DFT results

Within MGGAC, TiWC2 (R3m, No. 160) is found to have a density of electronic states g(E) within roughly 0.2 eV on either side of the Fermi level of 0.051 states/eV per atom. Within PET-OMat-S (machine-learned potential), Ta4NiIr7 (C2/m, No. 12) (+2% biaxial strain in the (001) plane, other dimensions held) is found to have a lowest q = 0 optical phonon frequency ν_opt (minus sign if imaginary) of 36.23 cm-1.